## La2FeScSe6 [Fm-3m]
PBEsol results
near-Fermi-level density of states (DOS, window half-width ≈ 0.2 eV): 0.569 states/eV per atom
spin polarization near the Fermi level: -83.34 %
maximum atom-resolved spin moment: 0.896 μ_B

## tetragonal Ta₂WGe₂ [P4/mbm, no. 127], +3% biaxial strain in the (001) plane, other dimensions held
HSE06 results
near-Fermi-level density of states (DOS, window half-width ≈ 0.2 eV): 0.435 states/eV per atom

## tetragonal Cu₉In₂Ge [P4/mmm, no. 123], +1% biaxial strain in the (110) plane
PET-OMAD-S (machine-learned potential) results
average volume per atom: 13 Å³ per atom

## cubic Au₆InO₈ [Fm3̄m, no. 225]
rSCAN results
near-Fermi-level density of states (DOS, window half-width ≈ 0.4 eV): 0.414 states/eV per atom

## tetragonal NaGaGeSe₄ [I4̄, no. 82]
HSE06 results
calculated band gap: 3.1 eV

## tetragonal AgIn₃As₂S₂ [P4̄m2, no. 115]
PBEsol results
heat of formation: -0.3 eV per atom

## monoclinic HgZn₄S₂Te₃ [Cm, no. 8]
Stillinger-Weber (force field) results
Voigt–Reuss–Hill shear modulus: 26.55 GPa
VRH-averaged elastic modulus E: 71.09 GPa
VRH Poisson's ratio: 0.339
polycrystalline P-wave velocity: 4.312 km s⁻¹
polycrystalline transverse sound velocity: 2.129 km s⁻¹
Debye temperature derived from elastic moduli: 240.9 K

## Mn2Ga2S5 [P-3m1], spins ferromagnetic
LDA results
remark: doubtful: it includes the strain energy of another functional's geometry
heat of formation: -0.5 eV per atom

## orthorhombic ordered Zr₀.₅Ti₁.₅Ge [Fmm2, no. 42], +1.6% uniaxial strain along [100]
PBEsol results
near-Fermi-level density of states (DOS, window half-width ≈ 0.2 eV): 0.667 states/eV per atom
strain energy per atom: 2.749 meV atom⁻¹
axial stress under uniaxial loading (tensile positive): 3.075 GPa

## ScNi2 [Fd-3m]
SevenNet-l3i5 (machine-learned potential) results
remark: without LO-TO splitting
highest-frequency Γ mode without LO–TO splitting: 306 cm⁻¹

## triclinic C₁₄H₁₂N₂O₄ [P1̄, no. 2], at 6 GPa
GLLB-SC results
hole effective mass mh* harmonically averaged over directions: 1.908 m_e

## tetragonal BaLa₅O₈ [I4̄, no. 82]
r2SCAN+D4 results
heat of formation: -3.4 eV per atom

## cubic Mg₄La₄CdAg₃In₄ [P4̄3m, no. 215]
PET-OMat-S (machine-learned potential) results
remark: without LO-TO splitting
highest-frequency Γ mode without LO–TO splitting: 182 cm⁻¹

## rhombohedral Zr₂Au₂C [R3̄m, no. 166]
HSE06 results
near-Fermi-level density of states (DOS, window half-width ≈ 0.2 eV): 0.361 states/eV per atom
Voigt–Reuss–Hill shear modulus: 63.45 GPa
VRH-averaged elastic modulus E: 165.2 GPa
elastic constant C11: 217.4 GPa
elastic constant C12: 82.34 GPa
elastic constant C13: 105.8 GPa

## WIr2Co [I4/mmm], spins parallel
PBEsol results
average volume per atom: 14 Å³ per atom

## monoclinic CMn₂ [C2/m, no. 12], spins parallel
AM05 results
magnetic moment per atom: 1.1 μ_B/atom